{"formula": "Pb7S5Se2", "sg": "C2/m", "case": "substitutional Sn on the Pb site (site 1 of 4), sublattice concentration 1/21", "xc": "PBEsol", "substitution energy E_sub [eV]": 0.2}
{"formula": "Y2Sc5AlN8", "sg": "C2/m", "case": "C substituting for N (next to 4 Sc and 2 Y), 1 in 16", "xc": "PBEsol", "substitution energy E_sub [eV]": 4.1}
{"formula": "CdZn5S2Se4", "sg": "P1", "case": "substitutional In on the Zn site (site 5 of 5), sublattice concentration 1/10", "xc": "LDA", "remark": "doubtful: it includes the strain energy of another functional's geometry", "substitution energy E_sub [eV]": 1.4}
{"formula": "jacobsite (MnFe2O4)", "case": "substitutional Ru on the Fe site, sublattice concentration 1/8", "xc": "PBEsol", "remark": "doubtful: the cell isn't fully relaxed", "substitution energy E_sub [eV]": 1.7}
{"formula": "BaZn3Ga4", "sg": "P4/mmm", "case": "substitutional Pb on the Ga site, sublattice concentration 1/16", "xc": "PBEsol", "substitution energy E_sub [eV]": 0.4}
{"formula": "In2Si2O7", "sg": "C2/m", "case": "substitutional Y on the In site, sublattice concentration 1/8", "xc": "PBEsol", "substitution energy E_sub [eV]": -5.4}
{"formula": "ZrNi2Si2", "sg": "I4/mmm", "case": "substitutional Co on the Si site, sublattice concentration 1/10", "xc": "AM05", "remark": "doubtful: it includes the strain energy of another functional's geometry", "substitution energy E_sub [eV]": 2.3}
{"formula": "Mg2Cd3Se5", "sg": "I-4m2", "case": "substitutional Bi on the Se site (site 1 of 3), sublattice concentration 1/25", "xc": "PET-OMat-S (machine-learned potential)", "substitution energy E_sub [eV]": 2.4}
{"formula": "Y6UO12", "sg": "R-3", "case": "N substituting for O (4-fold site), 1 in 24", "xc": "HSE06", "remark": "doubtful: it includes the strain energy of another functional's geometry", "substitution energy E_sub [eV]": 5.8}
{"formula": "Sr2SnO4", "sg": "P4_2/ncm", "case": "substitutional S on the O site (site 1 of 3), sublattice concentration 1/16", "xc": "HSE06", "substitution energy E_sub [eV]": 3.7}
{"formula": "ilmenite-type LiNbO3", "sg": "R-3", "case": "Bi substituting for Nb, 1 in 8", "xc": "r2SCAN", "substitution energy E_sub [eV]": 7.9}
{"formula": "LaPdGa2Al4", "sg": "P4/mmm", "case": "substitutional Au on the Pd site, sublattice concentration 1/4", "xc": "OFR2", "remark": "doubtful: it includes the strain energy of another functional's geometry", "substitution energy E_sub [eV]": 0.9}
{"formula": "Sc5Ga2Si", "sg": "Fmmm", "case": "substitutional Mg on the Sc site (11-fold site), sublattice concentration 1/20", "xc": "HSE06", "substitution energy E_sub [eV]": 0.7}
{"formula": "CaPdIn", "sg": "P31m", "case": "Li substituting for Pd (next to 3 Ca and 6 In), 1 in 9", "xc": "r2SCAN", "substitution energy E_sub [eV]": 1.2}
{"formula": "BaPdZnSb2", "sg": "Cmme", "case": "Bi substituting for Sb (4-fold site), 1 in 12", "xc": "BEEF-vdW", "remark": "doubtful: it includes the strain energy of another functional's geometry", "substitution energy E_sub [eV]": 0.3}
{"formula": "HfTi3As2P2", "sg": "P3m1", "case": "substitutional Se on the P site (next to 6 Ti), sublattice concentration 1/8", "xc": "r2SCAN", "substitution energy E_sub [eV]": 0.4}